Simulation summary

Q: What does MACE-MPA-0+D3(BJ) (machine-learned potential) give for a freestanding sheet of bismuth telluride Bi2Te3 (two monolayers stacked with a 180° twist, tellurium above tellurium)?
A: The interlayer binding energy of the bilayer is 0.261 J/m².

Task: estimate the RPBE result for NaRbH2O2 [Pm, no. 6].
Answer: calculated bandgap energy 2.62 eV